* ordered CsCl0.5Br0.5 (space group #123): PET-OMAD-S (machine-learned potential) frequency of the lowest Γ-point optical mode (negative values denote imaginary frequencies) 37.60 cm^-1
* ordered Sc0.8Al0.2N (space group #139): r2SCAN frequency of the lowest Γ-point optical mode (negative values denote imaginary frequencies) -113.1 cm^-1
* NbSiC2 (space group #156): SevenNet-0 (machine-learned potential) frequency of the lowest Γ-point optical mode (negative values denote imaginary frequencies) 59.24 cm^-1
* willemite-II silicon nitride, pressure: 8 GPa: GFN1-xTB (tight binding) frequency of the lowest Γ-point optical mode (negative values denote imaginary frequencies) 230.7 cm^-1
* β-Ti3Au (space group #223), (001) in-plane biaxial strain of +1.6%: PET-MAD-S 1.6 (machine-learned potential) frequency of the lowest Γ-point optical mode (negative values denote imaginary frequencies) 95.38 cm^-1
* ordered HfS1.75Se0.25 (space group #156), (0001) in-plane biaxial strain of -2.25%, no out-of-plane cell relaxation: PBE+D3(BJ) frequency of the lowest Γ-point optical mode (negative values denote imaginary frequencies) 61.21 cm^-1
* δ1-molybdenum mononitride, (0001) in-plane biaxial strain of +2.4%: PBEsol frequency of the lowest Γ-point optical mode (negative values denote imaginary frequencies) 463.3 cm^-1
* CaCoO2 (space group P4/mmm): PBE frequency of the lowest Γ-point optical mode (negative values denote imaginary frequencies) 185.2 cm^-1
* ordered Sc0.6In0.2Al0.2N (space group #160): MACE-MPA-0 (machine-learned potential) frequency of the lowest Γ-point optical mode (negative values denote imaginary frequencies) 92.13 cm^-1
* La2AgGe3Si3 (space group #38): SevenNet-0 (machine-learned potential) frequency of the lowest Γ-point optical mode (negative values denote imaginary frequencies) -122.1 cm^-1
* 2H-SnS2 (space group P-3m1), -1% biaxial strain in the (0001) plane: MACE-MPA-0+D3(BJ) (machine-learned potential) frequency of the lowest Γ-point optical mode (negative values denote imaginary frequencies) 202.5 cm^-1
* ordered Ga0.5Al0.5As (space group #156): PBE frequency of the lowest Γ-point optical mode (negative values denote imaginary frequencies) 51.08 cm^-1